Computed values

Q: What does harmonic transition-state theory on optB88-vdW//rev-vdW-DF2 give for the reaction cyclo[CH(SiH)CHCHCHCH]* → cyclo[CH(Si)CHCHCHCH]* + H* on Si-terminated C49-TiSi2(021) (axes a < c < b) (remark: the same calculation in rev-vdW-DF2 missed its lab check on barriers)?
A: The log10 of the rate constant of the forward reaction in s⁻¹ at 200 °C is 8.3, the log10 of the rate constant of the forward reaction in s⁻¹ at 300 °C is 9.5, the log10 of the rate constant of the forward reaction in s⁻¹ at 400 °C is 10.4 and the common logarithm of the rate constant of the back reaction in s⁻¹ per site, at 300 °C and unit coverages is 7.0.

Q: What does harmonic transition-state theory on RPBE//rev-vdW-DF2 give for the reaction Ru(CH2CHCHCH2)(PhEt)* → Ru(CH2CHCHCH)(PhEt)* + H* on Ru(0001) precovered with 3.8 NH per nm² (1.59 nm² cell, PhEt: ethylbenzene) (remark: may be too fast, as any rise to the separated fragments isn't counted; the reactant is unbound in this method, so this means little)?
A: The log10 of the rate constant of the forward reaction in s⁻¹ at 200 °C is 7.6, the log10 of the rate constant of the forward reaction in s⁻¹ at 300 °C is 8.5 and the log10 of the rate constant of the forward reaction in s⁻¹ at 400 °C is 9.1.

Q: What does harmonic transition-state theory on r2SCAN+rVV10//rev-vdW-DF2 give for the reaction SiH2F* → SiHF* + H* on Mo(110) (remark: the same calculation in rev-vdW-DF2 missed its lab check on barriers)?
A: The log10 of the rate constant of the forward reaction in s⁻¹ at 200 °C is 11.3, the log10 of the rate constant of the forward reaction in s⁻¹ at 300 °C is 11.5, the log10 of the rate constant of the forward reaction in s⁻¹ at 400 °C is 11.7 and the common logarithm of the rate constant of the back reaction in s⁻¹ per site, at 300 °C and unit coverages is 8.2.

Task: estimate the harmonic transition-state theory on RPBE//rev-vdW-DF2 result for the reaction PFO* → PO* + F* on Ir(111).
Answer: log10 of the rate constant of the forward reaction in s⁻¹ at 200 °C 3.6, log10 of the rate constant of the forward reaction in s⁻¹ at 300 °C 5.4, log10 of the rate constant of the forward reaction in s⁻¹ at 400 °C 6.6 and common logarithm of the rate constant of the back reaction in s⁻¹ per site, at 300 °C and unit coverages 8.7

Task: estimate the harmonic transition-state theory on RPBE//rev-vdW-DF2 result for the reaction CH3NC(CH3)O* → CH3C(O)NCH2* + H* on Rh(111).
Answer: log10 of the rate constant of the forward reaction in s⁻¹ at 200 °C 3.9, log10 of the rate constant of the forward reaction in s⁻¹ at 300 °C 5.4, log10 of the rate constant of the forward reaction in s⁻¹ at 400 °C 6.4 and common logarithm of the rate constant of the back reaction in s⁻¹ per site, at 300 °C and unit coverages 6.3

Task: estimate the harmonic transition-state theory on RPBE//rev-vdW-DF2 result for the reaction Mo((CH3)3CN)2(N(CH3)2)(NH3)* → Mo((CH3)3CN)2(N(CH3)2)* + NH3* on Mo/N-terminated β-Mo2N(001) (remark: the program warned about an electronic state; the barrier may be too low, as DFT didn't follow the whole path).
Answer: log10 of the rate constant of the forward reaction in s⁻¹ at 200 °C 10.3, log10 of the rate constant of the forward reaction in s⁻¹ at 300 °C 10.6, log10 of the rate constant of the forward reaction in s⁻¹ at 400 °C 10.9 and common logarithm of the rate constant of the back reaction in s⁻¹ per site, at 300 °C and unit coverages 2.6

Task: estimate the harmonic transition-state theory on optB88-vdW//rev-vdW-DF2 result for the reaction Al(CH3)2* + CuI* → Al(CH3)2I* + Cu* on Cu(111) (remark: the same calculation in rev-vdW-DF2 missed its lab check on barriers; the saddle is only one stage's, and another may be higher; DFT didn't follow the whole path).
Answer: log10 k_fwd (s⁻¹ per site, unit coverages) at 200 °C 11.1, log10 k_fwd (s⁻¹ per site, unit coverages) at 300 °C 11.1, log10 k_fwd (s⁻¹ per site, unit coverages) at 400 °C 11.1 and common logarithm of the rate constant of the back reaction in s⁻¹ per site, at 300 °C and unit coverages 11.4

Task: estimate the harmonic transition-state theory on r2SCAN+rVV10//rev-vdW-DF2 result for the reaction H2* + Cl* → HCl* + H* on Al-terminated γ-TiAl(110) (remark: the same calculation in rev-vdW-DF2 missed its lab check on barriers; a lower path, on which other bonds change too, may exist; the slab's lower magnetic state isn't used).
Answer: log10 k_fwd (s⁻¹ per site, unit coverages) at 200 °C -5.0, log10 k_fwd (s⁻¹ per site, unit coverages) at 300 °C -2.3, log10 k_fwd (s⁻¹ per site, unit coverages) at 400 °C -0.4 and common logarithm of the rate constant of the back reaction in s⁻¹ per site, at 300 °C and unit coverages 4.2